DFT results

We ran DFT-HSE06 on Rb2LiAsF6 [#225] (-3.6% strain along the [001] axis, no transverse cell relaxation) (remark: doubtful) and found that its electron band mass is 1.35 m₀.
When MoMnBr5 [#15] is calculated with DFT-PBEsol (remark: doubtful), the electron band mass is 1.13 m₀.
When RbKHgTe [#216] is calculated with DFT-HSE06, the electron band mass is 0.36 m₀.
We ran AK13 on Ba3ZrTi2O9 [#38] ((001) in-plane biaxial strain of -0.5%) and found that its electron band mass is 0.87 m₀.
When Ca8Te3SeF8 [#12] is calculated with DFT-r2SCAN (remark: doubtful), the electron band mass is 1.23 m₀.
We ran r2SCAN+D3(BJ) on C3H3BrN2O3 [#11] and found that its electron band mass is 4.55 m₀.
We ran DFT-r2SCAN on GaBiTa2O8 [#8] (remark: doubtful) and found that its electron band mass is 4.71 m₀.
We ran DFT-PBEsol on Al2TaNbO8 [#30] (12 GPa) (remark: doubtful) and found that its electron band mass is 0.93 m₀.
When BeCdHgSe3 [#156] ((0001) in-plane biaxial strain of +1%) is calculated with DFT-HSE06, the electron band mass is 0.11 m₀.
When Y4Ta3NbO16 [#5] (using the Sc4Ta3NbO16 cell parameters) is calculated with DFT-r2SCAN (remark: doubtful), the electron band mass is 1.33 m₀.
When zinc aluminate spinel (+1% strain along the [110] axis, no transverse cell relaxation) is calculated with LAK, the electron band mass is 0.37 m₀.
We ran AK13 on zirconium molybdate [#164] (uniaxial strain ε = -1% along [1-100]) and found that its electron band mass is 0.96 m₀.
When LiSn2Cl5 [#1] ((001) in-plane biaxial strain of +2%) is calculated with r2SCAN-L, the electron band mass is 0.80 m₀.
We ran DFT-HSE06 on Ba4PBiS [#107] and found that its electron band mass is 0.16 m₀.
We ran SG4 on CaSnTeO6 [#149] (uniaxial strain ε = +1% along [1-100]) and found that its electron band mass is 0.42 m₀.
When Ar [Fm-3m] (at 4 GPa) is calculated with rVV10, the electron band mass is 0.47 m₀. When Ar (solid, Fm-3m) at ambient pressure is measured, the electron mass is 0.5 m_e (from Wannier series of Xe impurity, impurity exciton spectra).
We ran DFT-r2SCAN on double perovskite Sr2YSbO6 (8 GPa) and found that its electron band mass is 0.53 m₀.
We ran AK13 on orthorhombic magnesium silicon nitride [#33] and found that its electron band mass is 0.40 m₀.
We ran DFT-PBEsol on Na2H4InO4F [P4/nmm] and found that its electron band mass is 0.53 m₀.
When KNaCdSnS4 [I-4] (+0.75% shear strain between [100] and [001]) is calculated with DFT-PBEsol, the electron band mass is 0.28 m₀.
We ran r2SCAN+D3(BJ) on Li2TeCl6 [#163] and found that its electron band mass is 1.67 m₀.
When BaYO6I [#149] is calculated with DFT-PBEsol, the electron band mass is 0.61 m₀.
We ran GLLB-SC on 6H-silicon carbide (+1.8% shear deformation between [11-20] and [1-100]) and found that its electron band mass is 0.55 m₀. In experiments on unstrained SiC (6H, P63mc), the electron mass is 0.69 m_e.
We ran DFT-PBEsol on Li12As2BiP [#44] (uniaxial strain ε = -3.6% along [010]) and found that its electron band mass is 0.27 m₀.